Computed values

Calculations on LiOH·2H₂O in No. 1 with r2SCAN meta-GGA yield a calculated density of 1.55 g cm⁻³, a decomposition energy (negative if stable) of 34 meV/atom and a cohesive energy of 3.64 eV/atom. Calculations on Eu₃Pt₂ in No. 148 with r2SCAN meta-GGA yield a calculated density of 10.44 g cm⁻³, a cohesive energy of 4.53 eV/atom and a density of states at the Fermi level of 0.69 per eV per atom. Calculations on Sm2Mg3Cd in P-3m1 with r2SCAN meta-GGA yield a calculated density of 5.20 g cm⁻³, a decomposition energy (negative if stable) of 24 meV/atom and a density of states at the Fermi level of 0.75 per eV per atom. With r2SCAN+rVV10, we obtain for RbBaAlF6 in P3m1 a calculated density of 4.85 g cm⁻³, a decomposition energy (negative if stable) of -11 meV/atom and a cohesive energy of 5.26 eV/atom. Calculations on KAsO₂ in No. 72 with r2SCAN meta-GGA yield a calculated density of 3.30 g cm⁻³ and a cohesive energy of 3.98 eV/atom. Experiment gives CuBr (F-43m) a density of 5.1 g/cm³ and a cohesive energy of 2.9 eV per atom. Calculations on CuBr-IV in No. 129 with r2SCAN+rVV10 yield a calculated density of 5.58 g cm⁻³, a decomposition energy (negative if stable) of 51 meV/atom and a cohesive energy of 3.11 eV/atom. With r2SCAN+U, we obtain for Co₃F₄ in No. 227 a calculated density of 4.78 g cm⁻³, a decomposition energy (negative if stable) of 504 meV/atom and a density of states at the Fermi level of 0.38 per eV per atom. Calculations on ScFeGe in P-62m with DFT (PBE) yield a calculated density of 5.96 g cm⁻³, a decomposition energy (negative if stable) of 3 meV/atom, a cohesive energy of 4.82 eV/atom and a density of states at the Fermi level of 0.84 per eV per atom. Calculations on Co₃Pt in No. 221 with DFT (PBE) yield a calculated density of 12.57 g cm⁻³, a decomposition energy (negative if stable) of 42 meV/atom, a cohesive energy of 5.20 eV/atom and a density of states at the Fermi level of 1.31 per eV per atom. With r2SCAN meta-GGA, we obtain for Sc2Cu8Be9 in R-3m a calculated density of 5.46 g cm⁻³, a cohesive energy of 4.05 eV/atom and a density of states at the Fermi level of 0.398 per eV per atom. When Sr3(PO4)2 (R-3m) is measured, the density is 4.53 g/cm³ (trigonal). Calculations on palmierite-type Sr₃(PO₄)₂ with r2SCAN meta-GGA yield a calculated density of 4.52 g cm⁻³, a decomposition energy (negative if stable) of -48 meV/atom and a cohesive energy of 5.85 eV/atom. Calculations on Fe2IrTcO8 in P2 with r2SCAN meta-GGA yield a calculated density of 7.07 g cm⁻³, a decomposition energy (negative if stable) of 40 meV/atom, a cohesive energy of 5.19 eV/atom and a density of states at the Fermi level of 0.17 per eV per atom. Calculations on NaYHg₂S₄ in No. 12 with r2SCAN meta-GGA yield a calculated density of 5.38 g cm⁻³, a decomposition energy (negative if stable) of 87 meV/atom and a cohesive energy of 3.35 eV/atom. Calculations on Cs3NaSe in Pm-3m with DFT (PBE) yield a calculated density of 2.34 g cm⁻³ and a cohesive energy of 1.75 eV/atom. With r2SCAN meta-GGA, we obtain for La₈I₇ in No. 187 a calculated density of 6.29 g cm⁻³ and a cohesive energy of 3.78 eV/atom. With r2SCAN meta-GGA, we obtain for Mo₃SiO₈ in No. 156 a calculated density of 6.25 g cm⁻³, a decomposition energy (negative if stable) of 130 meV/atom and a cohesive energy of 5.90 eV/atom.